the Kr–Sn pair (neutral atoms, isolated) (lowest electronic state found, spin-unrestricted) was studied in scalar-relativistic r2SCAN, where its ⟨S²⟩(R = 2.2 Å) equals 2.01, its ⟨S²⟩(R = 2.4 Å) equals 2.01, its ⟨S²⟩(R = 2.6 Å) equals 2.01, its ⟨S²⟩(R = 2.8 Å) equals 2.01, its ⟨S²⟩(R = 3 Å) equals 2.01 and its ⟨S²⟩(R = 3.25 Å) equals 2.01.

ThCr2Si2-type Co<sub>2</sub>ScSi<sub>2</sub> was studied in PBEsol + Boltzmann transport (remark: the same calculation in r2SCAN missed its lab check), where its electrical resistivity due to phonon scattering at 673 K, current along a equals 52.1 μΩ cm, its phonon-limited electrical resistivity along c at 673 K equals 24.6 μΩ cm and its direction-averaged phonon-limited resistivity at 673 K equals 38.0 μΩ cm.

Within r2SCAN ΔSCF on r2SCAN+rVV10 geometries, a Y atom (bonded to 15 C) of gaseous tris(methylcyclopentadienyl)yttrium (Y(MeCp)3) (isolated molecule) (remark: its lab check passed, but lacked some of these elements; less sure for a transition metal in a compound) is found to have a core-level Y 3d5/2 binding-energy shift (relative to Y bonded to 15 C in gaseous YCp3) of -0.31 eV, an initial-state part of the Y 3d5/2 shift (relative to Y bonded to 15 C in gaseous YCp3) of -0.20 eV and a final-state (screening) part of the Y 3d5/2 shift (relative to Y bonded to 15 C in gaseous YCp3) of -0.11 eV.

Sb<sub>B</sub> in cubic boron arsenide (#216) (neutral) was studied in r²SCAN (remark: rough, as its electronic state depends on the k-points), where its nearest-neighbor Sb–As distance equals 2.52 Å and its Sb–As distance (2nd to 4th nearest As atoms) equals 2.54 Å.

Within HSE06 on r2SCAN geometries, a Zn atom (bonded to 4 O; 3.90 Å from the defect) at an O vacancy (charge 0; the missing O was bonded to 1 In and 3 Zn; nearest metals Zn at 1.8 Å, Zn at 1.8 Å, Zn at 1.8 Å, In at 2.2 Å and Zn at 3.1 Å) in a-In-Zn-O (cation ratio In:Zn = 1:3) (remark: such values missed their lab check; a learned potential made the glass; includes a lasting rearrangement of the glass) is found to have a ⁶⁷Zn quadrupolar coupling constant C_Q of -19.9 MHz.

An N atom (in C11H24N3Zr; bonded to H, 2 C and Zr; donating an H bond to O) of reacted ZrCp(NMe2)3 (turned into C11H24N3Zr (with H from the slab, on O)) on amorphous SiO2 with 4.1 OH per nm² (coverage 0.69 per nm²) was studied in PBEsol ΔSCF on r2SCAN+rVV10 geometries (remark: not checked against measurements; one small patch, and a learned potential made the glass; the surface is metastable, as it has a lower form; other products may be lower), where its N 1s core-level shift relative to N bonded to 2 C and Zr in gas-phase ZrCp(NMe2)3 equals 1.70 eV.

Rh thermal ALD on Rh(111) with an (EtCp)Rh(cod)–O<sub>2</sub> pulse sequence (doses: 10 Pa for 2 s then 100 Pa for 10 s, with 5 s purges, cod: 1,5-cyclooctadiene) was studied in a mean-field microkinetic model on RPBE//rev-vdW-DF2 (worse than guessing on published processes) (remark: this model missed its lab check; depends on steps whose barriers are unknown; the model has no sink for the precursor's carbon, so any that stays limits growth; no growth of Rh, with solid RhO2 favoured; that may be false, as this functional puts deposition too far uphill), where its net Rh gain per ALD cycle at a substrate temperature of 100 °C equals 0.00 atoms/nm², its net Rh gain per ALD cycle at a substrate temperature of 200 °C equals 0.00 atoms/nm² and its net Rh gain per ALD cycle at a substrate temperature of 300 °C equals 0.00 atoms/nm².

an O vacancy occupied by a single H atom in amorphous In-Ga-Zn-O (In:Ga:Zn = 2:3:1) (mean over 4 sites with 2 In + 2 Ga around the site) was studied in HSE (remark: a learned potential made the glass; not checked against measurements; the RPA puts such levels lower in energy; some of its traps are shallow in r2SCAN, and may ionise in a larger cell), where its transition level (-1/+1) below E<sub>c</sub> equals -0.58 eV and its E<sub>CBM</sub> − ε(+1/-1), with any energy-lowering hop made in each charge state equals -0.68 eV.

wurtzite GaN with B on 16.7% of the cation sites ((0001) film at +3% biaxial strain, one quasi-random Ga40B8N48 cell) was studied in HSE06 on r2SCAN+rVV10 geometries (remark: this method missed its lab check), where its computed electronic band gap (counting any defect levels) equals 2.95 eV.

Within PBE0-D3(BJ)//ωB97X-D3(BJ), gaseous NbOF3 (name: trifluorooxoniobium) (remark: not checked against measurements) is found to have a vertical ionization energy of 12.96 eV, an adiabatic ionization energy of 12.02 eV, a VEA of 0.20 eV, an EA_ad of 1.10 eV and a VDE (anion) of 2.15 eV.

W-doped InGaZnO<sub>4</sub> (R3m, 25% of Zn sites substituted, 3.1×10²¹ cm⁻³) (crystal with Ga and Zn in separate layers, periodic array of neutral dopants, at the undoped r2SCAN lattice, site symmetry m, no spin-orbit coupling) was studied in TASK on r2SCAN geometries (remark: not checked against measurements; another form is close in energy, and other methods may prefer it; its carriers are neither clearly free nor bound; the valence band edge is ill-defined), where its computed mean energy of the in-gap dopant band (majority spin, VBM = 0) equals 2.46 eV, its computed lower edge of the majority-spin in-gap impurity band relative to the VBM equals 2.05 eV, its computed in-gap IB maximum, E<sub>max</sub> − E<sub>v</sub> (majority spin) equals 2.70 eV, its fractional occupancy f of the majority-spin impurity band within the gap equals 100 %, its W contribution to the majority-spin impurity band in the band gap equals 73 % and its percentage of the dopant-induced majority-spin band in the gap residing on the atoms next to tungsten equals 14 %.

A Mg atom (bonded to 7 C, and to 2 Si and Ti of the surface) of intact adsorbed MgCp2 on clean C54-TiSi<sub>2</sub>(001) (coverage 0.64 per nm²) was studied in r2SCAN on r2SCAN+rVV10 geometries (remark: the thin slab distorts; the surface is metastable, as it has a lower form; partly dissociated, with a bond stretched by over 18%), where its Bader charge on Mg in the ground state equals 1.60 e, its Bader charge on core-ionised Mg, counting the hole's positive charge equals 1.38 e and its change in adsorbate Bader electron population from the ground state to the core-hole state (overestimates electron transfer) equals 1.07.

A surface Si atom (bonded to H, 4 Ni and Si; 0.1 Å below the adsorbate-free surface's top heavy atom) beside intact adsorbed SiH3Cl on bare NiSi(010), in the setting Pnma, whose b is the shortest axis (coverage 0.89 per nm²) was studied in PBEsol ΔSCF on r2SCAN+rVV10 geometries (remark: its lab check passed, but had no case like this; the thin slab distorts; the surface is metastable, as it has a lower form; partly dissociated, with a bond stretched by over 18%; at best metastable, as a reacted form is lower), where its Si 2p3/2 binding energy (referenced to the Fermi level, calibrated to one measured line) equals 99.77 eV and its ΔE<sub>B</sub>(Si 2p3/2) relative to the substrate line equals 0.01 eV.

Within HSE06 (partly with r2SCAN force constants) + T-matrix and Boltzmann transport, Bi<sub>Si</sub> in 3C-silicon carbide (#216) (charge +1, no free-carrier scattering, 1e20 defects/cm³) (remark: the same calculation in r2SCAN missed its lab check on dopants that give free carriers; the defect's scattering is probably a little low; from a small supercell, whose images affect the defect strongly) is found to have a lattice thermal conductivity reduction at 300 K of 68 % and a 1/κ<sub>defective</sub> − 1/κ<sub>pristine</sub> at 300 K of 3.9 m K/kW.

Within r2SCAN+rVV10, wurtzite GaN doped with 25% Sb on the cation sites (stress-free, one quasi-random Ga36Sb12N48 cell, uniform polarization reversal through the layered hexagonal structure) (remark: an electronic state is unsure) is found to have a transition-state cell volume normalised by the number of cation sites of 25.63 Å³, a c/a at the transition state of 1.351 and a computed electronic band gap (at the transition state) of 0.60 eV.

Within B2GP-PLYP-D3(BJ)//ωB97X-D3(BJ), gaseous NI (name: nitrogen monoiodide) (remark: not checked against measurements) is found to have a vertical ionization energy of 9.99 eV, an adiabatic ionization energy of 9.98 eV, a VEA of 1.00 eV, an EA_ad (anion is a loosely bound fragment complex) of 1.48 eV and a VDE (anion optimizes to a loose complex of fragments) of 2.86 eV.